Within TASK, interstitial oxygen near the interfaces of SiO2 on the polar basal faces of 4H-SiC (5.0 Å deep in amorphous SiO2, counted from interface 2 (C face (000-1) of 4H-SiC), coordinated by 2 Si at charge 0, by 2 Si at charge -2) (remark: one site in one model; includes a wider rearrangement of the stack; the defect moves or rebonds away from this site; not converged with the cell's size; its depth differs with its charge; the same calculation in HSE06 missed its lab check) is found to have a U_eff (q = -1) of 0.78 eV.